Crystal	Symmetry	Case	Functional	Remark	Result
Zn2GeSiP4	I-4	-	AK13	-	electron effective mass m* 0.60 m₀
AlB2N2P	I-4m2	+3% uniaxial strain along [001]	DFT (PBEsol)	-	strain energy 8.520 meV per atom; tension-positive uniaxial stress 10.04 GPa
Y2Si3Al3	Pmmm	-	MACE-MPA-0 (machine-learned potential)	without LO-TO splitting	top zone-centre optical mode 272 cm-1
rhombohedral graphite (C)	R-3m	+3.38% shear strain between [1-100] and [11-20]	BEEF-vdW	-	frequency of the lowest Γ-point optical mode (negative values denote imaginary frequencies) 859.1 cm-1
Ba3SeTe2	Immm	-	r2SCAN+rVV10+SOC	-	heat of formation -2.19 eV per atom
Cu2Sc2S3Te	C2	-	r2SCAN meta-GGA	-	heat of formation -1.28 eV per atom
LuNi2Si2	I4/mmm	+1% uniaxial strain along [100]	HSE03+SOC	-	theoretical band gap 0.00 eV
lithium aluminum telluride	P-3m1	-	TASK	-	hole conductivity effective mass (directional harmonic mean) 0.375 m₀
half-Heusler yttrium platinum antimonide	-	-2.25% uniaxial strain along [111]	DFT (PBEsol)	-	strain energy 5.703 meV per atom; tension-positive uniaxial stress -3.335 GPa
SrPd2SiSb	I4mm	-	r2SCAN meta-GGA	-	heat of formation -0.80 eV per atom
ordered Sn0.6Ge0.4S2	P-3m1	-0.8% biaxial strain in the (0001) plane	r2SCAN+rVV10	-	cell volume per atom 21.5 A^3/atom
Hf2S	P63/mmc	-1.2% uniaxial strain along [11-20]	DFT (PBEsol)	-	frequency of the lowest Γ-point optical mode (negative values denote imaginary frequencies) 73.76 cm-1
Mn2FeAl3	P4/mmm	+6.75% shear strain between [001] and [110]	v2-sregTM	-	total magnetic moment per atom 0.71 μB/atom
SrCa3Ge4	Cm	+1% uniaxial strain along [100]	HSE12s	-	theoretical band gap 0.00 eV
Zr4PdAg	P4/mmm	-	BLYP	-	density of states N(E) averaged over approximately EF ± 0.2 eV 0.528 states/eV per atom
AgAuSnO2	C2/c	-	DFT (PBEsol)	-	hole conductivity effective mass (directional harmonic mean) 0.396 m₀; VRH shear modulus G 17.89 GPa; VRH Young's modulus 49.14 GPa; ω_max(Γ) of the simulation cell 539.3 cm-1; Poisson's ratio (Hill) 0.373; longitudinal sound velocity vl (polycrystalline) 3.086 km s⁻¹
K2ZnPbO4	P2/m	-	r2SCAN meta-GGA	-	cell volume per atom 14.2 A^3/atom
CsVN2	Fd-3m	-	SevenNet-0 (machine-learned potential)	-	cell volume per atom 18.5 A^3/atom
Hg2Zn4S5Se	R3m	+2% biaxial strain in the (0001) plane	Stillinger-Weber (force field)	-	frequency of the lowest Γ-point optical mode (negative values denote imaginary frequencies) 32.95 cm-1
TiSn2S6	C2/m	-	SevenNet-l3i5 (machine-learned potential)	doubtful: it includes the strain energy of another functional's geometry	heat of formation -0.66 eV per atom
Nb2W3Mo4	P-3m1	-	HSE12s	-	theoretical band gap 0.00 eV
PbCdSn2Se4	P2/m	-0.8% biaxial strain in the (001) plane	HISS	-	cell volume per atom 26.3 A^3/atom
Pt2CuZn	P4/mmm	-	DFT (PBEsol)	-	cell volume per atom 13.6 A^3/atom
TaRu5Si4	P4/mmm	-1.5% biaxial strain in the (110) plane	GAM	-	cell volume per atom 12.6 A^3/atom
NiAlO3	R-3	-	DFT (PBEsol)	-	frequency of the lowest Γ-point optical mode (negative values denote imaginary frequencies) 254.6 cm-1
V3Mo5	P4/mmm	at 16 GPa	HSE12s+SOC	-	theoretical band gap 0.00 eV
AgCu3Al4	Cmmm	-	HSE06 hybrid DFT	-	frequency of the lowest Γ-point optical mode (negative values denote imaginary frequencies) 33.24 cm-1
NiAgSn8	C222	-	HISS	-	cell volume per atom 23.8 A^3/atom
In5Al2As4Bi3	R3m	-	SevenNet-l3i5 (machine-learned potential)	-	VRH shear modulus G 13.78 GPa; VRH Young's modulus 37.20 GPa; elastic stiffness constant C11 57.33 GPa; elastic stiffness constant C12 30.72 GPa; elastic stiffness constant C13 30.92 GPa; elastic stiffness constant C33 74.15 GPa
ordered Sn0.375Si0.375Ge0.25	Cm	-	r2SCAN meta-GGA	-	mean bond length at the Si site for 4-fold coordination 2.561 Å; mean bond length at the Sn site for 4-fold coordination 2.598 Å
In4SbBi3	P-43m	-	HISS	-	cell volume per atom 36.7 A^3/atom
Cd2AgGaTe4	I-42m	-	r2SCAN meta-GGA	-	mass density 5.754 g/cm³; average nearest-neighbor distance ⟨dNN⟩ 2.711 Å; length of lattice vector a 6.461 Å; c 12.62 Å; mean Cd-site bond distance (CN = 4) 2.832 Å